Computed values

a-Si$_{0.61}$Y$_{0.39}$O$_{1.099}$N$_{0.471}$ was studied in r2SCAN+rVV10 (remark: a learned potential made the glass), where its mass density ρ$_{m}$ equals 3.823 g/cm3, its elastic modulus (E) equals 115 GPa, its average cation coordination number equals 4.97, its average nearest-neighbor bond length equals 2.019 Å and its ΔE$_{form}$ equals -2.73 eV/atom. a-(SiO$_{2}$)$_{0.857}$(Al$_{2}$O$_{3}$)$_{0.143}$ was studied in r2SCAN+rVV10 (remark: a learned potential made the glass), where its mass density ρ$_{m}$ equals 2.300 g/cm3, its elastic modulus (E) equals 70.9 GPa, its average cation coordination number equals 4.00, its average nearest-neighbor bond length equals 1.648 Å and its ΔE$_{form}$ equals -2.99 eV/atom. Within r2SCAN+rVV10, a-(Al$_{2}$O$_{3}$)$_{0.275}$(HfO$_{2}$)$_{0.551}$(Ta$_{2}$O$_{5}$)$_{0.174}$ (remark: a learned potential made the glass) is found to have a mass density ρ$_{m}$ of 7.325 g/cm3, an elastic modulus (E) of 143 GPa, an average cation coordination number of 5.68, an average nearest-neighbor bond length of 1.992 Å and a ΔE$_{form}$ of -3.36 eV/atom. Within r2SCAN+rVV10, a-Ge$_{20}$Te$_{32}$Se$_{24}$S$_{24}$ (at.%) (remark: a learned potential made the glass) is found to have a mass density ρ$_{m}$ of 4.311 g/cm3, an elastic modulus (E) of 17.0 GPa, an average coordination number of 2.45, an average nearest-neighbor bond length of 2.440 Å and a ΔE$_{form}$ of -0.103 eV/atom. Within r2SCAN+rVV10, a-Hf$_{0.7}$Al$_{0.3}$O$_{0.74}$N$_{0.74}$ (remark: a learned potential made the glass) is found to have a mass density ρ$_{m}$ of 8.463 g/cm3, an elastic modulus (E) of 172 GPa, an average cation coordination number of 5.45, an average nearest-neighbor bond length of 2.074 Å and a ΔE$_{form}$ of -2.55 eV/atom. a-As$_{23}$Te$_{20}$Se$_{57}$ (at.%) was studied in r2SCAN+rVV10 (remark: a learned potential made the glass), where its mass density ρ$_{m}$ equals 4.699 g/cm3, its elastic modulus (E) equals 15.6 GPa, its average coordination number equals 2.29, its average nearest-neighbor bond length equals 2.490 Å and its ΔE$_{form}$ equals 0.0252 eV/atom. a-As$_{23}$Se$_{39}$S$_{38}$ (at.%) was studied in r2SCAN+rVV10 (remark: a learned potential made the glass), where its mass density ρ$_{m}$ equals 3.509 g/cm3, its elastic modulus (E) equals 13.4 GPa, its average coordination number equals 2.22, its average nearest-neighbor bond length equals 2.301 Å and its ΔE$_{form}$ equals 0.0192 eV/atom. amorphous Si71Al23B6 oxide was studied in r2SCAN+rVV10 (remark: a learned potential made the glass), where its mass density ρ$_{m}$ equals 2.312 g/cm3, its elastic modulus (E) equals 72.2 GPa, its average cation coordination number equals 4.00, its average nearest-neighbor bond length equals 1.642 Å and its ΔE$_{form}$ equals -2.96 eV/atom. amorphous Hf85Lu9Si6 oxynitride with 50% N was studied in r2SCAN+rVV10 (remark: a learned potential made the glass), where its mass density ρ$_{m}$ equals 9.606 g/cm3, its elastic modulus (E) equals 161 GPa, its average cation coordination number equals 5.72, its average nearest-neighbor bond length equals 2.129 Å and its ΔE$_{form}$ equals -2.65 eV/atom. Within a learned potential, a-Ge$_{30}$As$_{27}$S$_{43}$ (at.%) is found to have a ρ$_{mass}$ of 3.546 g/cm3, a number of atoms per unit volume of 38.27 atoms/nm³ and an average coordination number of 2.85. a-(SiO$_{2}$)$_{0.658}$(Al$_{2}$O$_{3}$)$_{0.208}$(La$_{2}$O$_{3}$)$_{0.134}$ was studied in a learned potential, where its ρ$_{mass}$ equals 3.303 g/cm3, its number of atoms per unit volume equals 70.17 atoms/nm³ and its average cation coordination number equals 4.668. Within r2SCAN+rVV10, a-Ge$_{50}$Si$_{7}$Sb$_{13}$S$_{30}$ (at.%) (remark: a learned potential made the glass) is found to have a mass density ρ$_{m}$ of 4.290 g/cm3, an elastic modulus (E) of 49.6 GPa, an average coordination number of 3.30, an average nearest-neighbor bond length of 2.450 Å and a ΔE$_{form}$ of -0.0922 eV/atom. a-Ag$_{23}$Se$_{77}$ (at.%) was studied in r2SCAN+rVV10 (remark: a learned potential made the glass), where its mass density ρ$_{m}$ equals 5.568 g/cm3, its elastic modulus (E) equals 24.9 GPa, its average coordination number equals 3.28, its average nearest-neighbor bond length equals 2.580 Å and its ΔE$_{form}$ equals 0.0554 eV/atom. a-(ZrO$_{2}$)$_{0.907}$(La$_{2}$O$_{3}$)$_{0.093}$ was studied in r2SCAN+rVV10 (remark: a learned potential made the glass), where its mass density ρ$_{m}$ equals 5.643 g/cm3, its elastic modulus (E) equals 114 GPa, its average cation coordination number equals 6.57, its average nearest-neighbor bond length equals 2.201 Å and its ΔE$_{form}$ equals -3.69 eV/atom. a-(SiO$_{2}$)$_{0.667}$(La$_{2}$O$_{3}$)$_{0.22}$(B$_{2}$O$_{3}$)$_{0.113}$ was studied in r2SCAN+rVV10 (remark: a learned potential made the glass), where its mass density ρ$_{m}$ equals 3.859 g/cm3, its elastic modulus (E) equals 64.1 GPa, its average cation coordination number equals 4.92, its average nearest-neighbor bond length equals 2.031 Å and its ΔE$_{form}$ equals -3.21 eV/atom. a-(SiO$_{2}$)$_{0.94}$(CaO)$_{0.06}$ was studied in r2SCAN+rVV10 (remark: a learned potential made the glass), where its mass density ρ$_{m}$ equals 2.353 g/cm3, its elastic modulus (E) equals 70.0 GPa, its average cation coordination number equals 4.08, its average nearest-neighbor bond length equals 1.682 Å and its ΔE$_{form}$ equals -2.99 eV/atom. amorphous Si51.5Al40.5Y8 oxynitride with 22% N was studied in a learned potential, where its ρ$_{mass}$ equals 2.937 g/cm3, its number of atoms per unit volume equals 79.97 atoms/nm³ and its average cation coordination number equals 4.306. Within r2SCAN+rVV10, a-(Al$_{2}$O$_{3}$)$_{0.36}$(SiO$_{2}$)$_{0.4}$(Y$_{2}$O$_{3}$)$_{0.2}$(B$_{2}$O$_{3}$)$_{0.04}$ (remark: a learned potential made the glass) is found to have a mass density ρ$_{m}$ of 3.448 g/cm3, an elastic modulus (E) of 106 GPa, an average cation coordination number of 4.78, an average nearest-neighbor bond length of 1.923 Å and a ΔE$_{form}$ of -3.29 eV/atom. a-Sb$_{5}$Te$_{59}$Se$_{36}$ (at.%) was studied in r2SCAN+rVV10 (remark: a learned potential made the glass), where its mass density ρ$_{m}$ equals 5.354 g/cm3, its elastic modulus (E) equals 17.6 GPa, its average coordination number equals 2.23, its average nearest-neighbor bond length equals 2.693 Å and its ΔE$_{form}$ equals 0.0838 eV/atom. a-In$_{9}$Si$_{36}$As$_{6}$Se$_{49}$ (at.%) was studied in r2SCAN+rVV10 (remark: a learned potential made the glass), where its mass density ρ$_{m}$ equals 3.764 g/cm3, its elastic modulus (E) equals 24.6 GPa, its average coordination number equals 2.90, its average nearest-neighbor bond length equals 2.389 Å and its ΔE$_{form}$ equals -0.297 eV/atom. Within r2SCAN+rVV10, amorphous Zr51Ti32Hf17 oxide (remark: a learned potential made the glass) is found to have a mass density ρ$_{m}$ of 5.707 g/cm3, an elastic modulus (E) of 135 GPa, an average cation coordination number of 6.33, an average nearest-neighbor bond length of 2.078 Å and a ΔE$_{form}$ of -3.56 eV/atom. a-In$_{2}$O$_{3}$–ZnO–SnO$_{2}$ (57.5 mol% In$_{2}$O$_{3}$, 33.1 mol% ZnO, 9.4 mol% SnO$_{2}$) was studied in r2SCAN+rVV10 (remark: a learned potential made the glass), where its mass density ρ$_{m}$ equals 6.641 g/cm3, its elastic modulus (E) equals 104 GPa, its average cation coordination number equals 5.32, its average nearest-neighbor bond length equals 2.126 Å and its ΔE$_{form}$ equals -1.73 eV/atom. a-Si$_{0.71}$Y$_{0.29}$O$_{0.742}$N$_{0.742}$ was studied in r2SCAN+rVV10 (remark: a learned potential made the glass), where its mass density ρ$_{m}$ equals 3.656 g/cm3, its elastic modulus (E) equals 147 GPa, its average cation coordination number equals 4.72, its average nearest-neighbor bond length equals 1.962 Å and its ΔE$_{form}$ equals -2.25 eV/atom. amorphous Ta55Hf45 oxide was studied in r2SCAN+rVV10 (remark: a learned potential made the glass), where its mass density ρ$_{m}$ equals 8.317 g/cm3, its elastic modulus (E) equals 113 GPa, its average cation coordination number equals 5.96, its average nearest-neighbor bond length equals 2.026 Å and its ΔE$_{form}$ equals -3.32 eV/atom. amorphous Sb24Ge13.5Se36.9S25.6 was studied in a learned potential, where its ρ$_{mass}$ equals 4.215 g/cm3, its number of atoms per unit volume equals 33.24 atoms/nm³ and its average coordination number equals 2.576. Within r2SCAN+rVV10, a-Si$_{0.59}$Mg$_{0.41}$O$_{1.385}$N$_{0.137}$ (remark: a learned potential made the glass) is found to have a mass density ρ$_{m}$ of 2.714 g/cm3, an elastic modulus (E) of 101 GPa, an average cation coordination number of 4.24, an average nearest-neighbor bond length of 1.811 Å and a ΔE$_{form}$ of -2.80 eV/atom. Within r2SCAN+rVV10, a-(ZrO$_{2}$)$_{0.75}$(Nb$_{2}$O$_{5}$)$_{0.25}$ (remark: a learned potential made the glass) is found to have a mass density ρ$_{m}$ of 5.160 g/cm3, an elastic modulus (E) of 109 GPa, an average cation coordination number of 6.15, an average nearest-neighbor bond length of 2.074 Å and a ΔE$_{form}$ of -3.31 eV/atom. a-Si$_{0.76}$B$_{0.24}$O$_{1.663}$N$_{0.145}$ was studied in r2SCAN+rVV10 (remark: a learned potential made the glass), where its mass density ρ$_{m}$ equals 2.140 g/cm3, its elastic modulus (E) equals 58.7 GPa, its average cation coordination number equals 3.74, its average nearest-neighbor bond length equals 1.585 Å and its ΔE$_{form}$ equals -2.68 eV/atom. Within r2SCAN+rVV10, a-(SiO$_{2}$)$_{0.667}$(B$_{2}$O$_{3}$)$_{0.147}$(Na$_{2}$O)$_{0.12}$(Al$_{2}$O$_{3}$)$_{0.067}$ (remark: a learned potential made the glass) is found to have a mass density ρ$_{m}$ of 2.207 g/cm3, an elastic modulus (E) of 47.9 GPa, an average cation coordination number of 4.03, an average nearest-neighbor bond length of 1.794 Å and a ΔE$_{form}$ of -2.82 eV/atom. a-Sb$_{40}$Te$_{12}$S$_{48}$ (at.%) was studied in r2SCAN+rVV10 (remark: a learned potential made the glass), where its mass density ρ$_{m}$ equals 4.476 g/cm3, its elastic modulus (E) equals 18.9 GPa, its average coordination number equals 2.50, its average nearest-neighbor bond length equals 2.575 Å and its ΔE$_{form}$ equals -0.171 eV/atom. amorphous Ge35Te65 was studied in a learned potential, where its ρ$_{mass}$ equals 5.313 g/cm3, its number of atoms per unit volume equals 29.53 atoms/nm³ and its average coordination number equals 2.821. amorphous Ge11Sn9Te80 was studied in r2SCAN+rVV10 (remark: a learned potential made the glass), where its mass density ρ$_{m}$ equals 5.660 g/cm3, its elastic modulus (E) equals 21.1 GPa, its average coordination number equals 2.65, its average nearest-neighbor bond length equals 2.828 Å and its ΔE$_{form}$ equals 0.0430 eV/atom.